{"formula": "rhombohedral CoMnF₆", "sg": "R3̄", "xc": "r2SCAN", "volumetric mass density [g/cm^3]": 4.12, "ΔE vs. competing phases [meV per atom]": -44, "atomisation energy per atom [eV per atom]": 4.20}
{"formula": "cubic YNiO₃", "sg": "Pm3̄m", "xc": "PBE+U", "volumetric mass density [g/cm^3]": 6.00, "DOS at EF [per eV per atom]": 0.11}
{"formula": "monoclinic Al₃PSe₃", "sg": "Pc", "xc": "r2SCAN", "volumetric mass density [g/cm^3]": 3.51, "ΔE vs. competing phases [meV per atom]": 6, "atomisation energy per atom [eV per atom]": 4.03}
{"formula": "tetragonal Li₃AsSe₄", "sg": "I4̄2m", "xc": "r2SCAN", "volumetric mass density [g/cm^3]": 3.57, "atomisation energy per atom [eV per atom]": 3.05}
{"formula": "LaBe2H7", "sg": "R-3m", "xc": "r2SCAN", "volumetric mass density [g/cm^3]": 2.50, "atomisation energy per atom [eV per atom]": 3.06}
{"formula": "orthorhombic Li₂Tl₂SnTe₄", "sg": "Fmm2", "xc": "r2SCAN+rVV10", "volumetric mass density [g/cm^3]": 6.44, "ΔE vs. competing phases [meV per atom]": 19, "atomisation energy per atom [eV per atom]": 2.97}
{"formula": "orthorhombic BaPd₃Ga₂", "sg": "Imma", "case": "spin-paired calculation", "xc": "r2SCAN", "volumetric mass density [g/cm^3]": 8.59, "atomisation energy per atom [eV per atom]": 4.11, "DOS at EF [per eV per atom]": 0.223}
{"formula": "hexagonal MgAuGa₂", "sg": "P6₃/mmc", "xc": "r2SCAN", "volumetric mass density [g/cm^3]": 8.18, "ΔE vs. competing phases [meV per atom]": 141, "atomisation energy per atom [eV per atom]": 2.90, "DOS at EF [per eV per atom]": 0.29}
{"formula": "tetragonal BaPa₂O₆", "sg": "P4/mmm", "xc": "r2SCAN", "volumetric mass density [g/cm^3]": 7.06, "ΔE vs. competing phases [meV per atom]": -11}
{"formula": "orthorhombic ScZrAs₄", "sg": "Pmn2₁", "xc": "r2SCAN", "volumetric mass density [g/cm^3]": 6.32, "ΔE vs. competing phases [meV per atom]": 70, "atomisation energy per atom [eV per atom]": 4.47, "DOS at EF [per eV per atom]": 0.27}
{"formula": "hexagonal Lu₅Ir₃", "sg": "P6₃/mcm", "xc": "r2SCAN", "volumetric mass density [g/cm^3]": 13.97, "ΔE vs. competing phases [meV per atom]": 39, "atomisation energy per atom [eV per atom]": 6.27, "DOS at EF [per eV per atom]": 0.45}
{"formula": "tetragonal NbAl₃", "sg": "I4/mmm", "xc": "r2SCAN", "volumetric mass density [g/cm^3]": 4.59, "ΔE vs. competing phases [meV per atom]": 83, "atomisation energy per atom [eV per atom]": 4.70, "DOS at EF [per eV per atom]": 0.32, "observed": "NbAl3 (DO22, I4/mmm): density 4.5 g/cm³ (approximate)"}
{"formula": "tetragonal Sr₂NiRuO₆", "sg": "P4/mbm", "xc": "r2SCAN", "volumetric mass density [g/cm^3]": 6.15, "ΔE vs. competing phases [meV per atom]": 54, "atomisation energy per atom [eV per atom]": 5.16, "DOS at EF [per eV per atom]": 0.22}
{"formula": "monoclinic Cr₂Ta₄O₁₃", "sg": "C2/m", "xc": "PBE", "volumetric mass density [g/cm^3]": 5.85, "ΔE vs. competing phases [meV per atom]": 89, "atomisation energy per atom [eV per atom]": 6.81}
{"formula": "tetragonal Mg₂TiH₆", "sg": "I4/mmm", "xc": "r2SCAN", "volumetric mass density [g/cm^3]": 2.05, "atomisation energy per atom [eV per atom]": 2.46, "DOS at EF [per eV per atom]": 0.348}
{"formula": "Cd5OS4", "sg": "I-4m2", "xc": "r2SCAN", "volumetric mass density [g/cm^3]": 5.07, "ΔE vs. competing phases [meV per atom]": 48, "atomisation energy per atom [eV per atom]": 2.85}